At the r2SCAN level, orthorhombic ZrSnO₄ (space group Pmn2₁) shows a calculated minimum direct band gap of 2.98 eV.
According to HSE06, ThTeSe2 (space group Pm) has a calculated minimum direct band gap of 1.35 eV and a calculated Eg^SOC of 1.16 eV.